1. N2 O1 Zr2 (Cmc2$_{1}$), cell parameters taken from Ti$_{2}$N$_{2}$O: mBJ computed band gap 1.54 eV